{"formula": "AgAuF8", "sg": "R-3", "xc": "DFT (PBE)", "atomic volume [Å^3/atom]": 14.0}